DFT results

MnSc2Se4 (space group C2/m) by r2SCAN → electron band mass 0.77 mₑ
tetragonal GaSc (space group P4/mmm) by r2SCAN → intraband plasma frequency 4.13 eV, RMS Fermi velocity 4.74 ×10⁵ m/s, bulk resistivity × electron mean free path 15.9 ×10⁻¹⁶ Ω m², plasma frequency along the direction where it is lowest 3.56 eV, maximum Drude plasma frequency 4.38 eV, ρλ product along the best axis 15.1 ×10⁻¹⁶ Ω m²